DFT results

Task: estimate the rev-vdW-DF2 with spin-orbit coupling result for parallel bilayer GaSe with AbbA BccB stacking (P⊥ = 8 GPa, sites bottom → top, anions uppercase) (remark: not checked against measurements).
Answer: calculated band gap 0.96 eV

Q: What does HSE06-D3(BJ)//r²SCAN+rVV10 give for the etch step Cl(g) → Cl (on its neighbour Si), with none of the surface's bonds parted (the first reaction of Cl• near the Si-Si back bond of (*Si)2SiF2; once the site has reacted with 1 F2) on Si(100)-(2×1), with one F on each dimer atom (1.18 nm² cell) (remark: this method missed its lab check on barriers; a barrierless path may exist; a lower path may exist; another bond may react more easily; its electronic state is in doubt; semilocal DFT tends to lower or remove radicals' barriers; the etchant has already bound at the start; the path was followed in a higher electronic state; the saddle covers only part of the step; the saddle may be that of another motion)?
A: The reverse barrier is 0.29 eV.

Q: What does rev-vdW-DF2 with HSE06 band edges give for Ca replacing Zr (Ca_{Zr}) in ZrHfO4 [Cmmm] (chemical potentials referenced to the elemental phases) (remark: not checked against measurements)?
A: The formation energy with Fermi level in mid gap is 2.86 eV and the most stable charge with Fermi level in mid gap is -2 e.

Q: What does r²SCAN on HSE06 geometries give for Ru replacing Ti (Ru_{Ti}) in tetragonal TiSrO3 [I4/mcm] (charge 0, spin 1, about C1 symmetry, nucleus: Sr with 12 O at 2.65 to 2.87 Å, 3.39 Å from the atom with the most spin) (remark: some of the distortion may be the host's own)?
A: The net spin on the atom (in its Voronoi cell) is 0.002 electrons.

Task: estimate the DD-r²SCAN result for the complex formed by Li replacing Ga and an O monovacancy (Li_{Ga}–V_{O}) in monoclinic Ga2O3 (3 Ga around the O site (mean 1.91 Å) and 6 O around the Ga site (mean 2.00 Å), M = 1 μ_B for charge -1, 0 μ_B for charge -2, charge -2 in its metastable form) (remark: one charge is never the lowest (negative U); one vibration describes it poorly; such barriers missed their lab check, and real ones can be far lower).
Answer: classical capture barrier from the configuration-coordinate curves (electron capture at charge -1) 0.02 eV and Marcus capture barrier (electron capture at charge -1) 0.05 eV

Task: estimate the RPA@PBEsol//r²SCAN+rVV10 result for the reaction OH(surface) + HBr(g) → Br(surface) + H2O(g) on hydroxyl-terminated monoclinic-phase ZrO2(001) carrying 7.5 bridging OH groups per nm², after 5.6 OH groups per nm² were each replaced by one Br (lateral cell area of 1.07 nm²) (remark: not checked against measurements).
Answer: mean reaction energy (from zero up to this coverage) 0.01 eV

Q: What does HSE06 on r²SCAN geometries give for an O atom (bonded to 3 In; 3.39 Å from the defect) at an O vacancy holding two H (charge +2; as one H on metal and a hydroxyl; the missing O was bonded to 4 In; nearest metals In at 1.9 Å, In at 2.4 Å, In at 2.5 Å, In at 2.9 Å and Zn at 3.5 Å) in amorphous In-Zn mixed oxide with a molar In-to-Zn ratio of 2:1 (remark: such values missed their lab check; a learned potential made the glass)?
A: The quadrupole coupling C_Q of ¹⁷O is 5.81 MHz.

Task: estimate the r²SCAN+rVV10//rev-vdW-DF2 result for the HCl* dissociation step to Cl* + H* on IrAl(110), Al/Ir termination, 7.8 Cl per nm² precoverage (simulation cell of 1.02 nm² in the surface plane) (remark: the same calculation in rev-vdW-DF2 missed its lab check on clean surfaces' barriers; the barrier may be too high, as the path starts above the reactants' lowest state; the layer rearranges into a higher form than its reference, and a lower one may exist).
Answer: activation barrier from the adsorbed reactant 0.72 eV and energy of the transition state relative to the gas-phase reactant 0.55 eV